Simulation summary

Q: What does HSE06 give for WTl₂I₂Cl₄ [C2/m, #12]?
A: The sizes of the largest moments within atomic spheres (W) is 1.19 μB.

Task: estimate the HSE06 result for Ni₂RaF₆ [P-31m, #162].
Answer: sizes of the largest moments within atomic spheres (Ni) 1.76 μB

Q: What does HSE06 give for CoAgF₆ [P-1, #2]?
A: The sizes of the largest moments within atomic spheres (Co) is 3.06 μB and the sizes of the largest moments within atomic spheres (F) is 0.20 μB.

Q: What does HSE06 give for OsNiAc₂O₈ [P-1, #2]?
A: The sizes of the largest moments within atomic spheres (Ni) is 1.55 μB.